Simulation summary

According to ωB97M-V/SMD//B3LYP-D4 with no outer waters, [Rh(C3H4N2)(OH)(H2O)4]²⁺(aq) (octahedral, singlet, ligand bound by 1 ring N, protonated at ring N; ligand, in any protonation state: pyrazole) has a Wiberg index of the bond between rhodium and the ligand's endocyclic nitrogen of 0.50, a Rh–OH Wiberg bond index of 0.59, a lowest Wiberg index between rhodium and an aqua ligand of 0.24 and a highest WBI among the Rh–H2O bonds of 0.35.